{"compound": "Cs₂EuF₆", "space_group": "P-3m1, no. 164", "method": "HSE06", "theoretical minimum vertical gap between the valence and conduction bands [eV]": 2.05}
{"compound": "KTlSiTe₂S", "space_group": "C2/m, no. 12", "method": "HSE06", "theoretical minimum vertical gap between the valence and conduction bands [eV]": 2.22, "theoretical SOC-corrected band gap [eV]": 1.98, "theoretical Eg^dir (with SOC) [eV]": 2.06}
{"compound": "Sr₃GeS₄", "space_group": "Pmmm, no. 47", "method": "HSE06", "theoretical minimum vertical gap between the valence and conduction bands [eV]": 2.35, "theoretical SOC-corrected band gap [eV]": 2.24}
{"compound": "MgFeInO4", "space_group": "Imma", "method": "HSE06", "theoretical minimum vertical gap between the valence and conduction bands [eV]": 4.19}
{"compound": "LiRhS2", "space_group": "P-3m1", "method": "HSE06", "theoretical minimum vertical gap between the valence and conduction bands [eV]": 2.19, "theoretical SOC-corrected band gap [eV]": 1.95}
{"compound": "Ba₃Fe₂TcO₉", "space_group": "P-3m1, no. 164", "method": "HSE06", "theoretical minimum vertical gap between the valence and conduction bands [eV]": 1.33}
{"compound": "C₁₆H₈O₃", "space_group": "P-1, no. 2", "method": "HSE06", "theoretical minimum vertical gap between the valence and conduction bands [eV]": 2.76, "theoretical SOC-corrected band gap [eV]": 2.75}
{"compound": "In₂SnTe", "space_group": "I-42d, no. 122", "method": "HSE06", "theoretical minimum vertical gap between the valence and conduction bands [eV]": 0.34, "theoretical SOC-corrected band gap [eV]": 0.14, "theoretical Eg^dir (with SOC) [eV]": 0.14}
{"compound": "CsRb₂BAs₂", "space_group": "C2/c, no. 15", "method": "r2SCAN+rVV10", "theoretical minimum vertical gap between the valence and conduction bands [eV]": 2.20}
{"compound": "LiCd2MoF8", "space_group": "Cmmm", "method": "r2SCAN+U", "theoretical minimum vertical gap between the valence and conduction bands [eV]": 2.84}
{"compound": "Ca2PdScO6", "space_group": "P21/c", "method": "HSE06", "theoretical minimum vertical gap between the valence and conduction bands [eV]": 0.36}
{"compound": "YIn(BO₃)₂", "space_group": "R-3, no. 148", "method": "HSE06", "theoretical minimum vertical gap between the valence and conduction bands [eV]": 6.28, "theoretical SOC-corrected band gap [eV]": 5.83}
{"compound": "C₁₈H₈S₆", "space_group": "P2₁/c, no. 14", "method": "HSE06", "theoretical minimum vertical gap between the valence and conduction bands [eV]": 2.22, "theoretical SOC-corrected band gap [eV]": 2.21}
{"compound": "PuOCl₂", "space_group": "Immm, no. 71", "method": "r2SCAN+rVV10", "theoretical minimum vertical gap between the valence and conduction bands [eV]": 1.28, "theoretical SOC-corrected band gap [eV]": 0.59}
{"compound": "C₈H₂₀I₄N₂O₂Pb", "space_group": "C2/c, no. 15", "method": "HSE06", "theoretical minimum vertical gap between the valence and conduction bands [eV]": 2.49, "theoretical SOC-corrected band gap [eV]": 1.52, "theoretical Eg^dir (with SOC) [eV]": 1.52}
{"compound": "TlAs₃O₈", "space_group": "P-3, no. 147", "method": "HSE06", "theoretical minimum vertical gap between the valence and conduction bands [eV]": 4.59, "theoretical SOC-corrected band gap [eV]": 3.55, "theoretical Eg^dir (with SOC) [eV]": 4.58}